{"formula": "rutile-structured TiO₂ with Zn-for-Ti and F-for-O substitutions (1 and 2, respectively, per 8-f.u. supercell)", "case": "most favorable arrangement found, cell and ions relaxed, space group C2/m, axes referred to ideal rutile, a ≤ b", "xc": "PBEsol on r²SCAN+rVV10 geometries", "remark": "not checked against measurements", "average BEC of Ti along a [e]": 5.67, "average Born effective charge of Ti along the b axis [e]": 5.67, "average Born effective charge of Ti along the c axis [e]": 7.02, "average BEC of Zn along a [e]": 2.65, "average Born effective charge of Zn along the b axis [e]": 2.65, "average Born effective charge of Zn along the c axis [e]": 2.78}